Calculated properties

r²SCAN+rVV10 gives Ca6Mg2Cd (No. 136) a density ρ of 2.18 g cm⁻³, a ΔE vs. competing phases of 12 meV/atom, an E_coh of 2.14 eV atom⁻¹ and a DOS at the Fermi level of 0.73 per eV per atom.

r2SCAN predicts that Li4F3 (No. 166) has a density ρ of 2.10 g cm⁻³, a ΔE vs. competing phases of 54 meV/atom, an E_coh of 3.94 eV atom⁻¹ and a DOS at the Fermi level of 0.05 per eV per atom.